First-principles data

We ran r2SCAN+rVV10 on the reaction Ru(tmm)(CO)3 → Ru(tmm)(CO)2* + CO (Ru(tmm)(CO)3 = tricarbonyl(trimethylenemethane)ruthenium) at a full inhibitor layer of acetylacetone (enol) (bound by Hacac + OH* → C5H7O2* + H2O; 3.6 per nm²), less one molecule per cell, on a-Al₂O₃ with an OH site density of 7.2 sites/nm² (1.11 nm² surface unit cell) (remark: not checked against measurements; one patch of a glass that a learned potential made; the slab has a lower form) and found that its reaction energy from the separated reactants to the adsorbed products is 1.44 eV and its overall reaction energy, separated reactants to separated products is 1.51 eV.

We ran HSE06 on r2SCAN+rVV10 geometries on a free-standing (0001) film of 3 cation layers cut from wurtzite (P63mc) ZnO (bare, faces named by its polarization as cut) (remark: not checked against measurements; the film left that phase as it relaxed, and what it became depends on the search) and found that its surface excess energy per unit area relative to the parent crystal, averaged over both sides is 0.915 J m-2, its total energy with respect to the bulk wurtzite structure (space group P63mc) is 344.1 meV per cation and its vacuum level offset ΔE_vac (positive polar face minus negative polar face) is -0.01 eV.

We ran RPBE on a Co-vacancy complex in Ag (silver) (in the lowest-energy configuration along its migration path) (remark: a rival form or path lies close; the same calculation in PBEsol missed its lab check) and found that its trace of the relaxation volume tensor is -10.6 Å³.

When the reaction O-H* + Ta(NMe2)5 → O-Ta(NMe2)4* + HNMe2 (Ta(NMe2)5 = pentakis(dimethylamido)tantalum) at a full inhibitor layer of bis(dimethylamino)dimethylsilane (bound by SiMe2(NMe2)2 + H* → SiC4H12N* + C2H7N; 0.7 per nm²) on methylated amorphous SiO2 (a model of SiOCH), with 2.8 Si-CH3 and 1.4 OH per nm² (1.45 nm² cell) is calculated with optB88-vdW//r2SCAN+rVV10 (remark: not checked against measurements; one patch of a glass that a learned potential made; the slab may have a lower form), the reaction energy from the separated reactants to the adsorbed products is -1.32 eV and the overall reaction energy, separated reactants to separated products is -0.87 eV.

We ran transition-state theory on optB88-vdW//r2SCAN+rVV10 on MoO2Cl2 adsorbed on a full inhibitor layer of butanethiol (bound by BuSH + OH* → C4H9S* + H2O; 3.3 per nm²), less one molecule per cell, on amorphous HfO2 with 6.7 OH per nm² (1.19 nm² cell, gas at 10 Pa) (remark: not checked against measurements; one patch of a glass that a learned potential made; with estimated vibrations) and found that its log10 θ_eq of the intact molecule at 400 °C, neglecting reactions is -5.1.

We ran r2SCAN+rVV10 on a vacancy of W in free-standing monolayer WSSe (Janus 2H) (remark: not checked against measurements) and found that its formation energy of the neutral defect relative to bulk bcc W is 5.95 eV.

When Ru(EtCp)2 adsorbed on Ru(10-11) is calculated with detailed balance with unit sticking on r2SCAN+rVV10//rev-vdW-DF2 (remark: the same calculation in rev-vdW-DF2 missed its lab check on binding energies), the log10(k_des/s⁻¹) at 200 °C is -4.7, the log10(k_des/s⁻¹) at 300 °C is -0.7 and the log10(k_des/s⁻¹) at 400 °C is 2.0.

When the removal of one surface atom as SiCl4(g) on Si(111), with one H on each top Si atom, after adsorbing 3.5 HCl per nm² (1.15 nm² cell) is calculated with RPBE//r2SCAN+rVV10 (remark: not checked against measurements; a rebuilt layer, which a real surface needn't reach; an upper bound), the lowest-energy removal cost among the sites examined, any ligands taken off the surface is 1.69 eV.